{"formula": "Pb3TiO5", "sg": "P2_1", "xc": "r²SCAN (on a learned potential's structures, which DFT didn't relax again where its forces were small, with any size correction from that potential's own relaxations)", "remark": "here with no correction for the supercell's size", "Em (Cu_i, lowest-barrier path) [eV]": 0.648}
{"formula": "Na8ZrO6", "sg": "R-3", "xc": "r²SCAN", "ΔHf [eV atom⁻¹]": -1.89}
{"formula": "PbY4Te3", "sg": "I4/mmm", "xc": "r²SCAN+rVV10", "V/N [Å³ per atom]": 29.4}
{"formula": "1T-platinum disulfide", "sg": "P-3m1", "xc": "r²SCAN+D4", "bulk modulus [GPa]": 47}
{"formula": "Zr7O11N2", "sg": "P1", "xc": "HSE", "theoretical minimum vertical gap between the valence and conduction bands [eV]": 4.64, "theoretical Eg^SOC [eV]": 4.60, "mass density [g/cm³]": 6.02, "energy above the lowest-energy combination of other phases [meV/atom]": 45}
{"formula": "RuCu2Zn5", "sg": "I4/mmm", "case": "interstitial H", "xc": "r²SCAN", "Δμ_tot of the cell upon incorporation of a single H atom [μB]": 0.00}
{"formula": "LiHfON", "sg": "P4/mmm", "xc": "r²SCAN+rVV10", "magnetization M [μB/atom]": 0.00}
{"formula": "Ni5Cu7", "sg": "Cmmm", "xc": "r²SCAN", "bulk modulus [GPa]": 187}